Computed values

## cod adsorbed on Ru(0001), cod: 1,5-cyclooctadiene
r2SCAN+rVV10//rev-vdW-DF2 results
remark: the same calculation in rev-vdW-DF2 missed its lab check
energy of adsorption (negative = exothermic): -2.85 eV
formation energy with CH₄(g) and H₂(g) as reference states: 6.36 eV

## HfCl₄ on non-crystalline HfO₂ with 6.7 F per nm², molecular adsorption, coverage 0.84 nm⁻²
RPBE-D3//r2SCAN+rVV10 results
remark: not checked against measurements; one small patch, and a learned potential made the glass; the surface is metastable, as it has a lower form; a bond of the surface opens
adsorption energy, defined as E(adsorbate/surface) − E(surface) − E(free adsorbate): -1.09 eV

## SiH2(NEt2)2 adsorbed on amorphous SiO2 with 4.1 OH per nm², molecular adsorption, coverage 0.69 nm⁻²
ωB97M-V//r2SCAN+rVV10 results
remark: the same calculation in r2SCAN+rVV10 missed its lab check; one small patch, and a learned potential made the glass; the surface is metastable, as it has a lower form
adsorption energy, defined as E(adsorbate/surface) − E(surface) − E(free adsorbate): -1.21 eV

## Si(nPr)Cl3 adsorbed on amorphous Al2O3 with 7.2 OH per nm², molecular adsorption, coverage 0.90 nm⁻²
rev-vdW-DF2//r2SCAN+rVV10 results
remark: not checked against measurements; one small patch, and a learned potential made the glass; the surface is metastable, as it has a lower form; at best metastable, as a reacted form is lower in r2SCAN+rVV10; a bond of the surface opens
adsorption energy, defined as E(adsorbate/surface) − E(surface) − E(free adsorbate): -0.71 eV

## adsorbed CH₃CH₂CH₂CH₃ on Mo(110)
RPBE//rev-vdW-DF2 results
remark: the same calculation in rev-vdW-DF2 missed its lab check
energy of adsorption (negative = exothermic): 0.36 eV
formation energy with CH₄(g) and H₂(g) as reference states: 2.74 eV

## C₂H₆/Si(110):H, with each top-layer Si bonded to a single H, molecular adsorption, coverage 0.80 nm⁻²
HSE06-D3//r2SCAN+rVV10 results
remark: not checked against measurements
adsorption energy, defined as E(adsorbate/surface) − E(surface) − E(free adsorbate): -0.20 eV